Computed values

Task: estimate the DFT-LDA result for BaGaAlSe$_4$ (space group No. 125).
Answer: mean electron mass 0.33 electron masses

Task: estimate the DFT (PBEsol) result for Zr2RuRh (space group Fm-3m).
Answer: resistivity at 300 K 28.2 μΩ cm

Q: What does rev-vdW-DF2 give for ScOCl (space group No. 59)?
A: The lowest optical phonon at the zone centre (negative if imaginary) is 77.72 cm⁻¹, the mean lattice thermal conductivity at 300 K is 9.275 W/(m K) and the mean lattice thermal conductivity at 300 K with a single isotope of each element is 9.388 W/(m K).

Task: estimate the HSE06 hybrid DFT result for KAg$_2$PSe$_4$ (space group No. 121).
Answer: computed band gap 1.47 eV

Q: What does r2SCAN meta-GGA give for Be$_3$Mg$_2$CdSe$_6$ (space group No. 5)?
A: The mean distance from Mg to its 4 nearest neighbours is 2.542 Å and the mean distance from Cd to its 4 nearest neighbours is 2.614 Å.

Q: What does r2SCAN meta-GGA give for CaInP (space group No. 156)?
A: The energy of formation is -0.81 eV per atom.

Task: estimate the r2SCAN meta-GGA result for Cu$_2$CaGeSe$_4$ (space group No. 121).
Answer: hole mass (harmonic mean over directions) 0.750 m_e

Q: What does HSE06 hybrid DFT give for Rb$_2$AuCuSe$_2$ (space group No. 12) (under uniaxial strain of +2% in the [100] direction)?
A: The computed smallest direct gap is 2.369 eV.

Task: estimate the TPSSh result for InGeCrF$_6$ (space group No. 143) (under uniaxial strain of +1.5% in the [11$\bar{2}$0] direction).
Answer: net moment 0.33 μB per atom

Experiment gives GeO2 (phase not stated) a density of 4.25 g/cm³.
Task: estimate the r2SCAN meta-GGA result for GeO$_2$ (space group No. 141).
Answer: density 5.602 g/cm³, mean distance to the nearest neighbour 1.871 Å, lattice constant a 3.706 Å, lattice constant c 9.034 Å and shortest distance from Ge to another atom 1.871 Å

Task: estimate the DFT (PBEsol) result for Fr$_2$MoOI$_5$ (space group No. 107) ([110] axis strained by -4.5%, remaining dimensions unchanged) (remark: not the ground state).
Answer: largest spin moment on one atom 0.413 μB, energy relative to the unstrained cell 4.123 meV/atom and uniaxial stress, positive in tension -0.752 GPa

Task: estimate the HSE06 hybrid DFT result for ordered Ca$_2$Ta$_{0.5}$Nb$_{0.5}$N$_3$ (space group No. 5).
Answer: volume 12.9 Å³ per atom

Q: What does SOGGA give for Ca3AuAl3Ge2 (space group P-62m)?
A: The volume is 20.1 Å³ per atom.

Q: What does r2SCAN meta-GGA give for CuPN$_2$ (space group No. 122) (under uniaxial strain of -1.2% in the [001] direction)?
A: The volume is 9.5 Å³ per atom.

Task: estimate the r2SCAN+D3(BJ)-ATM result for ordered Mg$_{0.75}$Zn$_{0.25}$S$_{0.25}$Te$_{0.75}$ (space group No. 160) (remark: without LO-TO splitting).
Answer: top optical phonon 305 cm⁻¹

Q: What does r2SCAN meta-GGA give for MgFeF$_6$ (space group No. 148) (+2.4% biaxial strain in (0001), no Poisson relaxation) (remark: doubtful: two programs disagree under PBEsol)?
A: The mean distance to the nearest neighbour is 1.854 Å.

Q: What does rMGGAC give for Rb$_2$SeCl$_4$IBr (space group No. 107)?
A: The mean electron mass is 0.52 electron masses.

Task: estimate the r2SCAN meta-GGA result for BaSnO$_3$ (space group No. 167) (remark: doubtful: this method may have relaxed the cell to another structure than the given one).
Answer: lowest optical phonon at the zone centre (negative if imaginary) 131.6 cm⁻¹

Task: estimate the MS1 result for NaIrTe$_2$ (space group No. 194).
Answer: computed band gap 0.59 eV

Q: What does r2SCAN+rVV10 give for SnGe$_2$Sb$_2$Te$_6$ (space group No. 160) (at p = 6 GPa)?
A: The change in volume is -11.67 %.

Task: estimate the HSE06 hybrid DFT result for Ga$_3$Al$_2$AsN$_2$P$_2$ (space group No. 8) (remark: doubtful: the gap is so narrow that the bands may be inverted).
Answer: mean electron mass 0.16 electron masses

Task: estimate the PBE0 result for ordered In$_{0.5}$Ga$_{0.25}$Al$_{0.25}$P$_{0.75}$As$_{0.25}$ (space group No. 8).
Answer: computed band gap 2.46 eV

Q: What does r2SCAN meta-GGA give for baddeleyite-type TaNO (+1.6% biaxial strain in (010), no Poisson relaxation)?
A: The mean distance to the nearest neighbour is 2.030 Å, the shortest distance from O to its first shell of neighbours is 2.014 Å and the longest distance from O to its first shell of neighbours is 2.181 Å.

Q: What does HSE06 hybrid DFT give for CrGe2 (space group P6222) (remark: without LO-TO splitting)?
A: The top optical phonon is 314 cm⁻¹.